{"compound": "6-layer stack of BN in Ab Bc Ab Ca Bc Ca stacking", "system": "sites lettered from the bottom, anions in capitals", "method": "LDA", "remark": "not checked against measurements", "atom-averaged electrostatic potential of layer 2 minus that of layer 1 (counting from the bottom) [mV]": 157.4, "atom-averaged electrostatic potential of layer 3 minus that of layer 2 (counting from the bottom) [mV]": -141.6, "atom-averaged electrostatic potential of layer 4 minus that of layer 3 (counting from the bottom) [mV]": -147.6, "atom-averaged electrostatic potential of layer 5 minus that of layer 4 (counting from the bottom) [mV]": -142.5, "atom-averaged electrostatic potential of layer 6 minus that of layer 5 (counting from the bottom) [mV]": 126.4}
{"compound": "3-layer stack of α-In2Se3-type Ga2Se3 (fourfold side up) in AcBbA BaCcB CbAaC stacking", "system": "sites lettered from the bottom, anions in capitals", "method": "LDA", "remark": "not checked against measurements; rough, as the gap is nearly or fully closed", "atom-averaged electrostatic potential of layer 2 minus that of layer 1 (counting from the bottom) [mV]": 473.3, "atom-averaged electrostatic potential of layer 3 minus that of layer 2 (counting from the bottom) [mV]": 554.0}